{"compound": "(0001) face of hexagonal-phase La₂O₃ after hydroxylation, with OH at an areal density of 10.0 nm⁻²", "system": "surface O atom (bonded to H and 2 La, and to Si of the adsorbate; donating an H bond to Cl; 0.3 Å above the adsorbate-free surface's top heavy atom; one of 2 alike) beside reacted SiH2Cl2 (split into SiH2 (on O) and 2 × Cl (on La)), coverage 0.83 per nm²", "method": "HSE06 ΔSCF on r2SCAN+rVV10 geometries", "remark": "its lab check passed, but had no case like this; one of several forms of this termination; the surface is metastable, as it has a lower form; the substrate's O line converged slowly; other products may be lower; a little less sure, as it converged slowly", "core-level O 1s binding-energy shift (relative to the substrate's own line) [eV]": 4.52}